Ta4NbCN4 in No. 156, neutral tantalum-on-niobium antisite defect, 40-atom cell; DFT-r2SCAN; D(E) averaged from about 0.4 eV below to about 0.4 eV above EF 0.303 states/eV per atom
YAlSn2 in P4/mmm; rVV10; D(E) averaged from about 0.4 eV below to about 0.4 eV above EF 0.465 states/eV per atom
NbW3CN3 in No. 187, tungsten-site molybdenum, 1 in 9; DFT (LDA); D(E) averaged from about 0.4 eV below to about 0.4 eV above EF 0.351 states/eV per atom
Sc4GeAsTe2 in No. 10, neutral germanium vacancy, 32-atom cell; r2SCAN+SOC; D(E) averaged from about 0.4 eV below to about 0.4 eV above EF 0.426 states/eV per atom
V2Pd2C in No. 166, neutral boron interstitial, 35-atom cell; MGGAC; D(E) averaged from about 0.4 eV below to about 0.4 eV above EF 0.805 states/eV per atom
V4Cr in No. 166, neutral chromium vacancy, 35-atom cell; vdW-DF2; D(E) averaged from about 0.4 eV below to about 0.4 eV above EF 1.335 states/eV per atom
Mg2ZrPt3 in P-3m1, neutral Zr-on-Pt antisite (next to 4 Mg and 4 Zr), 36-atom cell; vdW-DF-C09; D(E) averaged from about 0.4 eV below to about 0.4 eV above EF 0.585 states/eV per atom
Ti5Ir6Zn in No. 12; HSE03; D(E) averaged from about 0.4 eV below to about 0.4 eV above EF 0.480 states/eV per atom
Sr2Zn3Ga4Ge in No. 115, neutral oxygen interstitial, 30-atom cell; N12; D(E) averaged from about 0.4 eV below to about 0.4 eV above EF 0.316 states/eV per atom
Sr6Ga9Al13Zn2 in No. 5, middle pair; r2SCAN+D3(BJ)-ATM; D(E) averaged from about 0.4 eV below to about 0.4 eV above EF 0.221 states/eV per atom
SrIr2Si2 in No. 139; DFT-r2SCAN; D(E) averaged from about 0.4 eV below to about 0.4 eV above EF 0.261 states/eV per atom
Mo2VReTe8 in No. 25, tellurium-site bromine (next to 2 Mo and 1 Re), 12.5% Br; r2SCAN+rVV10; D(E) averaged from about 0.4 eV below to about 0.4 eV above EF 0.344 states/eV per atom; spin polarization near the Fermi level -20.97 %; largest atomic spin magnetic moment 1.230 μB
NbNiSn in P63/mmc; r2SCAN+SOC; D(E) averaged from about 0.4 eV below to about 0.4 eV above EF 0.781 states/eV per atom
Pt3Cu4Al in No. 160; DFT-r2SCAN; D(E) averaged from about 0.4 eV below to about 0.4 eV above EF 0.520 states/eV per atom
Ba4AgGe in No. 15, neutral germanium-on-silver antisite defect, 24-atom cell; DFT-PBEsol (remark: doubtful: the average over energy may be far from the value at the Fermi level itself, and can even change the other way); D(E) averaged from about 0.4 eV below to about 0.4 eV above EF 0.905 states/eV per atom
Sr2Ag4SbAs3 in No. 115; r2SCAN+SOC; D(E) averaged from about 0.4 eV below to about 0.4 eV above EF 0.233 states/eV per atom